Simulation summary

| compound | symmetry | case | method | result |
|---|---|---|---|---|
| cubic perovskite rubidium lead bromide | - | - | LDA | E_form -1.48 eV per atom |
| monoclinic SnHfS4 | P2/m, No. 10 | (100)-plane biaxial strain: +1.5% | PBE+D3(BJ) | ΔE vs. the undeformed cell 3.945 meV per atom; mean biaxial stress (tension positive) 1.965 GPa |
| orthorhombic AgYLiP2 | Pmmm, No. 47 | - | PBE | density of states within about 0.2 eV of the Fermi energy 0.377 states/eV per atom |
| monoclinic ordered Sb2Al0.5Ga0.5N3 | Cm, No. 8 | - | HSE03 | calculated band gap 1.70 eV |